Q: What does HISS give for a sheet of MnCoO4 (C2/m) (1 layer) (remark: doubtful: this k-mesh is coarse for a metal)?
A: The E_vac − E_VBM is 10.31 eV.

Q: What does GAM give for HgCd₂Te₃ (100) (Pmn2₁, #31) (9.2 Å thin film)?
A: The E_vac − E_VBM is 5.08 eV.

Q: What does HISS give for the (010) surface of Pb2SeTe (C2/m) (17.8 Å film)?
A: The E_vac − E_VBM is 5.17 eV.

Q: What does optB88-vdW give for a two-dimensional (2D) nanosheet of ordered SnS₀.₅Se₁.₅ (P1̄, #2) (2-layer)?
A: The E_vac − E_VBM is 6.31 eV.

Q: What does N12-SX give for IrKSe₂ (112̄0) (R3̄m, #166) (7.7 Å thin film)?
A: The E_vac − E_VBM is 3.83 eV.

Task: estimate the HSE06 hybrid DFT result for the (100) surface of V2TiMoO8 (Cmm2) (9.7 Å film) (remark: doubtful).
Answer: E_vac − E_VBM 6.59 eV

Task: estimate the DFT-LDA result for the (100) surface of Cd4ZnS4Te (I-4m2) (8.3 Å film).
Answer: E_vac − E_VBM 5.33 eV

Task: estimate the SG4 result for PbCsAs (010) (R3m, #160) (15.3 Å thin film).
Answer: E_vac − E_VBM 2.72 eV

Task: estimate the vdW-DF2 result for rock-salt SnTe (112̄0) (13.3 Å thin film).
Answer: E_vac − E_VBM 4.75 eV

Task: estimate the r2SCAN meta-GGA result for Ag₂CaS₂ (112̄0) (P3̄m1, #164) (10.3 Å thin film).
Answer: E_vac − E_VBM 4.93 eV

Task: estimate the HSE06 hybrid DFT result for ordered Cs₀.₈K₀.₂Au (110) (P4/mmm, #123) (8.8 Å thin film).
Answer: E_vac − E_VBM 3.43 eV

Q: What does HSE06 hybrid DFT give for ZrTl₄Te₄ (110) (C2/m, #12) (16.2 Å thin film)?
A: The E_vac − E_VBM is 4.75 eV.

Task: estimate the HISS result for SnZrSr₂O₆ (010) (P2₁/c, #14) (5.8 Å thin film).
Answer: E_vac − E_VBM 6.67 eV

Task: estimate the PBEsol+D3 result for Al₂GeO₅ (001) (Cmcm, #63) (4.7 Å thin film).
Answer: E_vac − E_VBM 5.65 eV

Q: What does DFT (PBEsol) give for the (010) surface of CsRbPdS2 (Imm2) (11.0 Å film)?
A: The E_vac − E_VBM is 3.84 eV.

Task: estimate the r²SCAN+rVV10 result for ordered In₀.₆Ga₀.₄As₀.₈Sb₀.₂ (112̄0) (R3m, #160) (6.4 Å thin film).
Answer: E_vac − E_VBM 5.14 eV